First-principles data

NbVSi in Pnma, #62 was studied in r²SCAN, where its single-crystal elastic constant C44 equals 147 GPa, its single-crystal elastic constant C55 equals 115 GPa and its single-crystal elastic constant C66 equals 173 GPa.

Within r²SCAN, Sr2AlSn3 in Cm is found to have a single-crystal elastic constant C44 of 30.0 GPa, a single-crystal elastic constant C55 of 18.8 GPa, a single-crystal elastic constant C66 of 19.5 GPa, a single-crystal elastic constant C15 of -4.2 GPa, a single-crystal elastic constant C25 of 3.4 GPa and a single-crystal elastic constant C35 of -0.6 GPa.

Sr8CuIn2 in C2/m, #12 was studied in r²SCAN, where its single-crystal elastic constant C11 equals 26.9 GPa, its single-crystal elastic constant C12 equals 12.8 GPa, its single-crystal elastic constant C13 equals 11.8 GPa, its single-crystal elastic constant C22 equals 38.2 GPa, its single-crystal elastic constant C23 equals 13.8 GPa and its single-crystal elastic constant C33 equals 30.0 GPa.

LaB4 in P4/mbm, #127 was studied in r²SCAN, where its single-crystal elastic constant C11 equals 402 GPa, its single-crystal elastic constant C12 equals 58.7 GPa, its single-crystal elastic constant C13 equals 53.6 GPa, its single-crystal elastic constant C33 equals 419 GPa, its single-crystal elastic constant C44 equals 150 GPa and its single-crystal elastic constant C66 equals 154 GPa.